Simulation summary

* Sc5Co2In4 (Pbam), (100) surface, 3.7 Å film: DFT (PBEsol) surface energy 1.35 J/m2
* CsVMo2O8 (P-3): r2SCAN0 (remark: doubtful) theoretical widest gap near the Fermi level 2.731 eV
* Fe$_3$Ir, (100)-cut slab, approximately 8 Å in thickness, {0001}-oriented in the parent hexagonal frame, ruthenium in place of the outermost iron: DFT (r2SCAN) density of states within about 0.2 eV of the Fermi level 1.076 states/eV per atom, spin polarisation near the Fermi level 4.33 %, largest spin moment on one atom 2.421 μB
* TiFe$_2$In (P4/mmm, No. 123): PBEsol+DMFT largest lasting moment of a d shell in the paramagnet 0.546 μB, largest instantaneous moment of a d shell 1.796 μB, mass enhancement of the quasiparticles 1.684
* BaRu$_2$As$_2$, (101)-cut slab, roughly 8 angstroms thick, using the ordered phase's crystallographic axes, outermost arsenic atoms replaced by antimony: DFT (r2SCAN) density of states within about 0.2 eV of the Fermi level 0.859 states/eV per atom
* VRe2O8 (P-3m1): rev-vdW-DF2 (remark: doubtful) formation energy -1.79 eV/atom
* thortveitite-type Mn$_2$As$_2$O$_7$, (110)-oriented surface, slab thickness = 5.2 Å: PBEsol+DMFT (remark: not the ground state) largest lasting moment of a d shell in the paramagnet 4.870 μB, largest instantaneous moment of a d shell 4.883 μB
* GeNO2 (Pm), P substituting for Ge (site 2 of 2), 1 in 8: TM (remark: doubtful: the moment doesn't fit the electron count, so bands are partly filled on this k-mesh) theoretical widest gap near the Fermi level 2.987 eV, theoretical gap between filled and empty levels 0.000 eV
* Sn5CdTe5Se (Cm): DFT (r2SCAN) (remark: doubtful: the cells may differ in a second way, such as a distortion that only some of them made, so their differences needn't come from the stated change) energy of mixing from Sn5CdSe6 and Sn5CdTe6 in the C2/m structure 4.772 meV/atom
* B1 CaPo: PET-MAD-S 1.6 (machine-learned potential) longitudinal speed of sound in a polycrystal 3.475 km/s, transverse speed of sound in a polycrystal 2.074 km/s, elastic Debye temperature 209.8 K
* Ca2PtAuN (P4/mmm), P substituting for N, 1 in 8: r2SCAN+SOC density of states within about 0.4 eV of the Fermi level 0.402 states/eV per atom
* LaPd$_9$In$_2$ (P4/mmm, No. 123): r2SCAN+D3(BJ)+SOC density of states within about 0.4 eV of the Fermi level 0.593 states/eV per atom
* α-cristobalite SiO$_2$ (P4$_1$2$_1$2, No. 92), Pd dopant on a Si site (PdSi), 1 out of 8: hybrid DFT (HSE06) theoretical gap between filled and empty levels 1.838 eV, net spin moment of the cell 2 μB, largest spin moment on one atom 0.732 μB
* LiSrCrF$_6$ (P312, No. 149): DFT (PBEsol) largest spin moment on one atom 2.797 μB
* BaPdZn$_2$ (Cmcm, No. 63), (001)-oriented surface, slab thickness = 11.3 Å: DFT (PBEsol) work function 3.51 eV
* LaSe$_2$ (Pma2, No. 28), As dopant on a Se site (AsSe) (site 4 of 4), 1 out of 16: DFT (r2SCAN) (remark: doubtful) net spin moment of the cell 0.333 μB, largest spin moment on one atom 0.054 μB